DFT results

## Sc4In3N7 (space group Cm)
PBEsol results
lattice constant a: 5.595 Å
lattice constant b: 3.230 Å
lattice constant c: 18.34 Å

## BaSrZrNbO6 (space group F-43m)
PBEsol results
lattice constant a: 8.206 Å

## Hg2SSe (space group P3m1)
PBE results
lattice constant a: 4.336 Å
lattice constant c: 7.100 Å
density: 7.357 g/cm³
mean distance to the nearest neighbour: 2.630 Å
shortest distance between two atoms: 2.603 Å

## GeCr2SiSe6, Fe substituting for Si in a sheet, 1 in 4
PBE results
lattice constant a: 6.340 Å
height between the outermost atoms: 3.357 Å
mean distance from the doped site to its 4 nearest neighbours: 2.337 Å
change in area per atom: 0.626 %

## KNaVF6 (space group F-43m)
PBEsol results
lattice constant a: 8.212 Å

## Ru7Rh3 (space group P3m1), Fe substituting for Rh (site 2 of 3), 16.7% Fe
PBEsol results
lattice constant a: 2.687 Å

## Au5CuSn6 (space group C2/m), gallium substituting for gold (site 1 of 3), 1 in every 15 substituted
PBEsol results
lattice constant a: 13.13 Å
lattice constant b: 4.328 Å
lattice constant c: 9.230 Å
mean distance from the doped site to its 8 nearest neighbours: 2.809 Å
change in volume per atom: 0.483 %

## 1T-TaSe2, phosphorus substituting for selenium, biaxial ε_∥ = -3% on (0001), 25% P
PBE+D3(BJ) results
lattice constant a: 3.337 Å
lattice constant c: 5.987 Å
mean distance from the doped site to its 3 nearest neighbours: 2.466 Å
change in volume per atom: -4.190 %

## V3Cr (space group Fm-3m), zirconium substituting for vanadium (next to 4 Cr and 4 V), 1 in every 24 substituted
r2SCAN results
lattice constant a: 5.916 Å
mean distance from the doped site to its 8 nearest neighbours: 2.655 Å
change in volume per atom: 2.031 %

## PtSTe (space group P-3m1)
r2SCAN+D3(BJ) results
lattice constant a: 3.818 Å
lattice constant c: 9.922 Å

## HfTi3O8 (space group Pm)
PBEsol results
lattice constant a: 6.034 Å
lattice constant b: 3.790 Å
lattice constant c: 9.142 Å

## ZrNbN2 (space group Pmma)
PBEsol results
lattice constant a: 5.469 Å
lattice constant b: 3.057 Å
lattice constant c: 5.298 Å

## delafossite YCuO2 (space group R-3m)
PBEsol results
lattice constant a: 3.511 Å
lattice constant c: 16.93 Å
density: 5.082 g/cm³
mean distance to the nearest neighbour: 1.922 Å
mean distance from Y to its 6 nearest neighbours: 2.268 Å
observed: a = 3.533, c = 17.136 Å (delafossite)

## K2SbNbO6 (space group Pmm2), strontium substituting for potassium, 1 in every 8 substituted
r2SCAN results
lattice constant a: 4.001 Å
lattice constant b: 8.002 Å
lattice constant c: 4.034 Å
mean distance from the doped site to its 12 nearest neighbours: 2.777 Å
change in volume per atom: 2.117 %

## B2 RuAl (space group Pm-3m), Cd substituting for Al, 1 in 16
r2SCAN results
lattice constant a: 2.998 Å
mean distance from the doped site to its 8 nearest neighbours: 2.651 Å
change in volume per atom: 1.560 %

## ThCoSi3 (space group I4mm), gallium substituting for silicon (5-fold site), 1 in every 15 substituted
r2SCAN results
lattice constant a: 4.168 Å
lattice constant c: 9.471 Å
mean distance from the doped site to its nearest neighbour: 2.368 Å
change in volume per atom: 0.752 %

## HfTi7Si8 (space group Pm), aluminum substituting for silicon (site 8 of 8), x_Al = 12.5%
r2SCAN results
lattice constant a: 8.294 Å
lattice constant b: 3.660 Å
lattice constant c: 8.340 Å
mean distance from the doped site to its 9 nearest neighbours: 2.642 Å
change in volume per atom: 1.660 %

## NbAs2 (space group C2/m), silicon substituting for arsenic (6-fold site), x_Si = 12.5%
PBEsol results
lattice constant a: 9.321 Å
lattice constant b: 3.304 Å
lattice constant c: 7.796 Å
mean distance from the doped site to its 6 nearest neighbours: 2.650 Å
change in volume per atom: -1.044 %

## GeSe, phosphorus substituting for selenium in a sheet, 1 in every 18 substituted
PBE results
lattice constant a: 3.927 Å
lattice constant b: 4.207 Å
height between the outermost atoms: 2.742 Å
mean distance from the doped site to its 3 nearest neighbours: 2.471 Å
change in area per atom: -2.151 %

## ZnMn2Se4 (space group I41/amd), copper substituting for zinc, 1 in every 4 substituted
PBE results
lattice constant a: 7.527 Å
lattice constant c: 10.60 Å
mean distance from the doped site to its 4 nearest neighbours: 2.422 Å
change in volume per atom: -1.606 %

## Ga5N2As3 (space group Cm)
r2SCAN results
lattice constant a: 6.271 Å
lattice constant b: 18.79 Å
lattice constant c: 3.683 Å

## In2TeSe (space group R3m)
PBE+D3(BJ) results
lattice constant a: 4.187 Å
lattice constant c: 25.39 Å
density: 5.638 g/cm³
mean distance to the nearest neighbour: 2.756 Å
mean spacing of the layers: 8.463 Å

## RuCoGeSi (space group P21)
PBEsol results
lattice constant a: 4.631 Å
lattice constant b: 4.613 Å
lattice constant c: 4.694 Å
density: 8.636 g/cm³
mean distance to the nearest neighbour: 2.358 Å
β of the conventional cell: 90.36 °

## HfOTe (space group P3m1), nitrogen substituting for oxygen, x_N = 11.1%
r2SCAN results
lattice constant a: 3.534 Å
lattice constant c: 5.839 Å
mean distance from the doped site to its 3 nearest neighbours: 2.081 Å
change in volume per atom: 1.951 %